Calculated properties

V_O filled by two H in amorphous InGaZnO4, mean over sites | DD-PBE0 + transition-state theory with r²SCAN prefactors (remark: a learned potential made the glass; not checked against measurements) | log10 k_hop(100 °C) in s⁻¹, minimum-E_a H migration between metal cations, defect charge 0 2.8 | log10 k_hop(250 °C) in s⁻¹, minimum-E_a H migration between metal cations, defect charge 0 5.8 | log10 k_hop(400 °C) in s⁻¹, minimum-E_a H migration between metal cations, defect charge 0 7.4